crystal; system; theory; remark; result
hafnon (HfSiO4); Sc_{Hf} center, charge +1, spin 1, about C1 symmetry, nucleus: Hf with 8 O at 2.06 to 2.28 Å, 4.07 Å from the atom with the most spin; PBEsol on HSE06 geometries; a lower, rearranged state exists; net spin on the atom (in its Voronoi cell) -0.009 electrons
SiH2I2* → SiHI2* + H* on the Si-terminated NbSi2(10-12) surface; -; rev-vdW-DF2; "this method missed its lab check; the barrier may be far too high, as the top wasn't joined to the reactant; it probably has a faster way to split; no saddle, as the path falls straight to the products; further bonds break past the saddle"; energy of the proposed path's top relative to the gas-phase reactant -1.12 eV